Calculated properties

Calculations on rhombohedral PtCo2Ge4 (#166) with HSE06 yield a ΔEf of -0.12 eV per atom.
With rev-vdW-DF2, we obtain for orthorhombic SbGaS2Se (#36) a cell volume per atom of 25.3 Å3/atom.
With MACE-MPA-0+D3(BJ) (machine-learned potential), we obtain for monoclinic SnPtS2Se2 (#6) (remark: doubtful: it relaxed to a cell whose proportions differ from the given one's by over 8%) a lowest q = 0 optical phonon frequency ν_opt (minus sign if imaginary) of 43.68 cm^-1.
Calculations on orthorhombic V2Cr2Al5 (#71) (+1% equibiaxial strain in (001)) with PBEsol yield a lattice constant a of 3.731 angstrom, a cell parameter along the b axis of 8.194 angstrom, a lattice constant c of 8.233 angstrom, a D_calc of 4.497 g cm⁻³, an average nearest-neighbor distance of 2.590 angstrom and a shortest bond length from V to its first coordination sphere of 2.425 angstrom.
Calculations on Mn2S3 (R-3c) (at 6 GPa) with LDA yield a magnetic moment of 0.00 Bohr magnetons per atom.
With HSE06, we obtain for Ga2S2Te (I41md) (+1% uniaxial strain along [100]) (remark: doubtful: the cell may not be fully relaxed) a cell volume per atom of 26.4 Å3/atom.
With PBEsol, we obtain for tetragonal NaAgC2 (#131) a ΔEf of 0.62 eV per atom.
With LDA, we obtain for rhombohedral LiF2H (#166) a hole effective mass mh* harmonically averaged over directions of 3.517 m_0.
With DD-r2SCANH, we obtain for rhombohedral Zn2HfPbO6 (#146) a calculated electronic band gap of 2.94 eV.
With PBEsol, we obtain for Ba3Ag2P4 (C2/m) a cell volume per atom of 24.3 Å3/atom.
Calculations on triclinic C15Bi2O15W3 (#2) (at 1.5 GPa) with r2SCAN+rVV10 yield a longest O bond length in the first coordination shell of 1.152 angstrom.
With HSE06, we obtain for BaSBr (C2/m) a calculated lowest direct bandgap of 3.047 eV.